| Crystal | System | Functional | Remark | Result |
|---|---|---|---|---|
| amorphous Si3N4 with 4.3 NH2 and 4.3 NH per nm² | reaction N-H* + Ru(tmm)(CO)3 → N-Ru(CO)3(tmm·H)* (Ru(tmm)(CO)3 = tricarbonyl(trimethylenemethane)ruthenium) at a full inhibitor layer of 1,2,4-triazole (bound by triazole + NH2* → C2H2N3* + NH3; 3.4 per nm²), less one molecule per cell,, 1.16 nm² cell, gas at 10 Pa | transition-state theory on ωB97M-V//r²SCAN+rVV10 | not checked against measurements; its edge-sharing tetrahedra may be unusually reactive; one patch of a glass that a learned potential made; the product can fall back, so it assumes a further step that takes 1 s; the slab has a lower form; with estimated vibrations | log10 of the net rate per site in s⁻¹, ignoring competing reactions (150 °C) -15.1; log10 of the net rate per site in s⁻¹, ignoring competing reactions (250 °C) -14.7; log10 of the net rate per site in s⁻¹, ignoring competing reactions (350 °C) -14.5 |
| OH-terminated amorphous Al$_2$O$_3$ (7.2 OH nm⁻²) | reaction [C6H5N]H* + AlMe2(OiPr) → [C6H5N]AlMe(OiPr)* + CH4 (AlMe2(OiPr) = isopropoxodimethylaluminium) at a full inhibitor layer of aniline (bound by aniline + OH* → C6H6N* + H2O; 4.5 per nm²), less one molecule per cell,, 1.11 nm² supercell, gas pressure 10 Pa | transition-state theory on optB88-vdW//r²SCAN+rVV10 | not checked against measurements; one patch of a glass that a learned potential made; the slab has a lower form; with estimated vibrations | log10 of the net rate per site in s⁻¹, ignoring competing reactions (150 °C) -4.7; log10 of the net rate per site in s⁻¹, ignoring competing reactions (250 °C) -4.9; log10 of the net rate per site in s⁻¹, ignoring competing reactions (350 °C) -5.1 |
| TiN(111) ending in a complete oxygen layer at the would-be nitrogen sites, with every third O atom bonded to H | reaction O-H* + Ru(EtCp)2 → O-Ru(EtCp)* + EtCpH (Ru(EtCp)2 = bis(ethylcyclopentadienyl)ruthenium) at a full inhibitor layer of trimethoxy(propyl)silane (bound by Si(nPr)(OMe)3 + H* → SiC5H13O2* + CH4O; 1.8 per nm²), 1.62 nm² supercell, gas pressure 10 Pa | transition-state theory on rev-vdW-DF2//r²SCAN+rVV10 | not checked against measurements; an unconfirmed saddle; with estimated vibrations | log10 of the net rate per site in s⁻¹, ignoring competing reactions (150 °C) -26.8; log10 of the net rate per site in s⁻¹, ignoring competing reactions (250 °C) -21.9; log10 of the net rate per site in s⁻¹, ignoring competing reactions (350 °C) -18.5 |
| bare Cu(111) | reaction SiMe2(NMe2)2 → C6H17N2Si* + H* (by C-H scission; SiMe2(NMe2)2 = bis(dimethylamino)dimethylsilane), 0.88 nm² cell, gas at 10 Pa | transition-state theory on rev-vdW-DF2//r²SCAN+rVV10 | this method missed its lab check on sticking probabilities; assumes that the H is carried off | log10 of the net rate per site in s⁻¹, ignoring competing reactions (150 °C) -1.7; log10 of the net rate per site in s⁻¹, ignoring competing reactions (250 °C) -1.6; log10 of the net rate per site in s⁻¹, ignoring competing reactions (350 °C) -1.5; log10 of the net rate per site in s⁻¹, ignoring competing reactions (450 °C) -1.4 |